Calculated properties

[r²SCAN+U and HSE06] ZnFeO(PO4) in Cc: maximum e33 over all directions = 2.63 C m⁻², highest longitudinal piezoelectric charge constant d = 18.1 pC/N, highest piezoelectric d constant for shear deformation = 18.4 pC/N, magnitude of dh = 10.6 pC/N, maximum longitudinal piezoelectric voltage coefficient = 70.1 mV m/N, largest electromechanical coupling k_t² = 14.6 %
[DFT-r2SCAN] Y2RhSi3 in P63/mmc: maximum phonon energy = 57 meV
[r²SCAN+rVV10] monoclinic Al₂GaTe₃ in C2/m, No. 12, at T = 300 K: intragranular κ_lat along the a axis (grain size 100 nm) = 1.0 W m-1 K-1, single-grain lattice thermal conductivity κl (b axis, 100 nm grain) = 6.8 W m-1 K-1, c-axis κph within one 100 nm crystallite = 1.4 W m-1 K-1
[r²SCAN+U] rhombohedral CrAlO₃ in R3̄, No. 148: ΔEf = -2.87 eV atom⁻¹
[DFT-r2SCAN] tetragonal HgCu₂O₄ in I4₁/a, No. 88: electronic part of the relative permittivity (εel) = 11.1, ionic dielectric constant ε_ion = 4.75, refractive index (RI) = 3.34, birefringence Δn = 0.751, sub-gap reflectivity R = 0.290, αel = 14.3 Å³ per formula unit
[r²SCAN+U] triclinic FeGeF₆ in P1̄, No. 2: V/N = 12.2 Å³ per atom
[PBEsol on HSE06 bands] rock-salt YN in Fm-3m, electrons (remark: The power factor isn't converged with the carriers' mesh of wavevectors): maximum phonon energy = 71 meV
[DFT-r2SCAN] BaNi2S4 in P21/m: rms displacement of S along the a axis at 298 K = 0.088 Å, rms displacement of S along the b axis at 298 K = 0.089 Å, u_rms of S along c at 298 K = 0.098 Å
[DFT-r2SCAN] orthorhombic Ru₂DySiC in Cmcm, No. 63: V/N = 14.9 Å³ per atom
[DFT-r2SCAN] GaO in P41212, at 600 K: ω at 50% κph accumulation = 50 cm⁻¹, ω at 90% κph accumulation = 172 cm⁻¹
[DFT-r2SCAN] lithium tungstate(IV): high-frequency edge of the phonon DOS = 935 cm⁻¹, highest zone-centre LO frequency = 935 cm⁻¹, average phonon frequency = 396 cm⁻¹, TD derived from the average phonon frequency = 760 K, maximum phonon gap width Δω_max = 40 cm⁻¹, vibrational zero-point energy = 73.7 meV/atom [experimental value: Li2WO4 (R-3): Debye temperature = 172 K (effective value from 183W recoil-free fraction, anhydrous, Mössbauer recoil-free fraction)]
[r²SCAN and r²SCAN+rVV10] tetragonal CdAg₂SiTe₄ in I4̄2m, No. 121: electronic part of the relative permittivity (εel) = 9.36, ionic dielectric constant ε_ion = 2.35, refractive index (RI) = 3.06, birefringence Δn = 0.048, sub-gap reflectivity R = 0.257, αel = 43.5 Å³ per formula unit